First-principles data

DFT-PBEsol gives Hf3ZrO8 [Amm2] (+3% biaxial strain in the (001) plane) an energy relative to the unstrained cell of 34.45 meV/atom and a mean in-plane stress, positive in tension of 16.01 GPa.

HSE06+D3(BJ) predicts that Cu2MoCl6 [R-3] (-0.75% biaxial strain in the (0001) plane) has a largest spin moment on one atom of 1.781 μB.